Simulation summary

1. orthorhombic Al2AmCmO6 [Imm2]: r2SCAN magnitude of the Am spin magnetic moment with spin-orbit coupling 5.29 μ_B, absolute local spin moment on curium including SOC 6.24 μ_B, spin contribution to the total magnetic moment with SOC 0.99 μB per formula unit
2. orthorhombic TlEuPS4 [Pnma]: r2SCAN+rVV10 magnitude of the Eu spin magnetic moment with spin-orbit coupling 6.78 μ_B
3. monoclinic Ca2Cu2US5 [C2/m]: r2SCAN magnitude of the U spin magnetic moment with spin-orbit coupling 1.80 μ_B, spin contribution to the total magnetic moment with SOC 1.90 μB per formula unit
4. Tl2Co(H2P2O7)2·2H2O [P-1]: r2SCAN+U magnitude of the Co spin magnetic moment with spin-orbit coupling 2.65 μ_B, spin contribution to the total magnetic moment with SOC 3.00 μB per formula unit